DFT results

compound; symmetry; functional; remark; formation energy [eV atom⁻¹]
Sc3CrHf3N8; R-3m; DFT-HSE06; doubtful: it includes the strain energy of another functional's geometry; -1.74
Mg3AuAg2; P4/mmm; DFT (LDA); doubtful: it includes the strain energy of another functional's geometry; -0.39
BaYLiSe3; P21/m; DFT-PBEsol; -; -1.83
CeRuAsO; P4/nmm; DFT-r2SCAN; -; -2.05
HfReSe3Te; Pm; DFT-HSE06; doubtful: it includes the strain energy of another functional's geometry; -0.62
TaAl5; R32; DFT-PBEsol; -; -0.19
Zr4PSe5; C2/m; r²SCAN+D3(BJ)-ATM+SOC; doubtful: it includes the strain energy of another functional's geometry; -1.60
Pd3Sb2S8; P-3m1; optB88-vdW; doubtful: it includes the strain energy of another functional's geometry; -0.21
ZrSc2Pt3In3; Amm2; DFT-PBEsol; -; -0.91
Au2SnBi; Pmmn; DFT-r2SCAN; -; -0.08
Sc2S2Te; I4/mmm; DFT (LDA); doubtful: it includes the strain energy of another functional's geometry; -1.55
Sr2IrPt; R3m; DFT-HSE06; doubtful: it includes the strain energy of another functional's geometry; -0.50